Crystal & Symmetry & Theory & Lightness (L*) & CIELAB a* & CIELAB b* (+ yellow, − blue) & Colour coordinate C* (CIELAB) \\
\hline
tetragonal Nb$_{5}$Ir$_{4}$Zn & P4/mmm, #123 & DFT-r2SCAN & 80 & -2 & -2 & 3 \\
YCu2In3 & P6/mmm & DFT-r2SCAN & 83 & 1 & 3 & 4 \\
orthorhombic ordered Ba$_{1.5}$Sr$_{1.5}$Au$_{2}$ & Amm2, #38 & DFT-r2SCAN & 85 & -4 & 7 & 8 \\
tetragonal Mn$_{3}$Co$_{4}$Sb & I4/mmm, #139 & DFT-r2SCAN & 76 & -5 & -5 & 8 \\
tetragonal La$_{2}$Pt$_{4}$GeAs$_{3}$ & P$\bar{4}$m2, #115 & DFT-r2SCAN & 74 & -1 & 2 & 2 \\
tetragonal HfTaMn & I4mm, #107 & DFT-r2SCAN & 78 & 4 & -5 & 7 \\
Sr2Pd12P7 & P-3 & DFT-r2SCAN & 77 & 0.00 & 9 & 9 \\
Mg2Pt2Ga & C2/c & DFT-r2SCAN & 79 & -2 & 7 & 7 \\